Calculated properties

Formula	Symmetry	System	Method	Remark	ΔE vs. r2SCAN ground-state site (C coordinated by 3 Si + 2 Rh, off-site host Si), excl. ZPE [eV]
RhSi	Pnma, No. 62	point defect C_i, alternative low-energy configuration, C coordinated to 1 Si and 3 Rh, 1.50 Å from the closest Si site of the defect-free lattice	RPBE on rescaled r2SCAN geometries	not checked against measurements	0.12